Within PBEsol on HSE06 geometries, a B-for-C substitution paired with an Al-for-Si substitution in β-silicon carbide (3C polytype, charge -1, spin 1/2, about C3v symmetry, nucleus: C with 4 Si at 1.88 to 1.89 Å, 6.31 Å from the atom with the most spin, mean of 3 alike) is found to have a ¹³C Fermi contact term a of 2.72 MHz, a ¹³C anisotropic hyperfine parameter b (A∥ = a + 2b) of 1.06 MHz and a net unpaired spin inside the atomic Voronoi polyhedron of 0.009 electrons.

Within HISS + one-dimensional multiphonon theory with HSE06 coupling, an Os-for-Al substitution in wurtzite aluminum nitride (net spin 0 μB at charge +1 and 1 μB at charge 0) (remark: from an extrapolated curve; other routes probably dominate; such values missed their lab check badly, and real capture can be far faster) is found to have a σn (direct multiphonon, 300 K, q = +1) of 3.1e-23 cm².

Within DD-RSH-CAM, Pt on Hf's site in HfSiO4 [I41/amd] (remark: spin-orbit coupling matters here, and is left out; less sure for a partly filled d or f shell) is found to have a (0/+1) charge transition level above the VBM of 1.91 eV, a (0/+1) charge transition level below the CBM of 6.98 eV, a (-1/0) charge transition level above the VBM of 3.57 eV, a (-1/0) charge transition level below the CBM of 5.32 eV, a (-2/-1) charge transition level above the VBM of 4.99 eV and a (-2/-1) charge transition level below the CBM of 3.91 eV.

Within RPBE on r²SCAN geometries, the recoil ejection of F from the surface of pristine Ru(0001) after an uptake of 1.3 F atoms nm⁻² (kick along the outward normal to the F atom, which has 3 F-Ru bonds to the surface and is outermost, 0.76 nm² cell at 0 K) (remark: the same calculation in r2SCAN missed its lab check on differences between elements' cohesive energies) is found to have a vertical dissociation energy for removing a neutral fluorine atom at fixed geometry of 3.82 eV.

Within one-shot HSE06 on r²SCAN+rVV10 orbitals and geometries, a freestanding (0001)-oriented film of wurtzite AlN (P63mc, 7 cation layers thick) (2×2 cell, with 3 × (OH⁻ added on the positive face and H⁺ added on the negative face), doped with 1 Sc for Al per 33 Å² cell, dopants in the outermost cation layer at the polarization's positive face) (remark: the same calculation in r2SCAN+rVV10 missed its lab check; includes a lasting rearrangement of the host) is found to have an energy of segregation from the centre of the film (negative if favourable) of -2.024 eV per Sc.

Within DFT-HSE06, a Cd substitutional in diamond cubic silicon (net spin 3 μB at charge +1 and 2 μB at charge 0) (remark: the spin is unsure) is found to have a (0/+1) charge transition level above the VBM of 0.18 eV and a (0/+1) charge transition level below the CBM of 0.95 eV.

one Pb atom on free-standing monolayer 1H-NbS2 with one S vacancy in the upper face (where it lands from below) was studied in rev-vdW-DF2, where its closest Pb–S distance equals 2.92 angstrom.

Within DFT-HSE06, a Cu interstitial defect paired with a S-for-O substitution in monoclinic hafnia [No. 14] (in its lowest form at each charge) (remark: the supercell may bias an open shell's anisotropy; not checked against measurements) is found to have a linear strain dependence of the formation energy under in-plane biaxial tension on (001), defect charge +2, Fermi level pinned at the valence band edge of -337 meV/% and a ∂E_form/∂ε for [100] uniaxial loading with free lateral relaxation, tensile strain positive, charge +2, Fermi energy at the VBM of -46 meV/%.